DFT results

Within r2SCAN+rVV10//rev-vdW-DF2, OH on MeCp-covered Ir(211) (MeCp coverage 1.6 nm⁻²) (1.82 nm² cell) (remark: the same calculation in rev-vdW-DF2 missed its lab check on clean surfaces; the clean surface's cell may differ in width) is found to have a ΔΔE_ads vs. clean surface (positive = weaker binding) of 0.07 eV. Within optB88-vdW//rev-vdW-DF2, (CH3)2NNH2 on MeCp-covered Rh(111) (MeCp coverage 1.9 nm⁻²) (1.57 nm² cell) (remark: the same calculation in rev-vdW-DF2 missed its lab check on clean surfaces; the clean surface's cell may differ in width) is found to have a ΔΔE_ads vs. clean surface (positive = weaker binding) of 0.36 eV.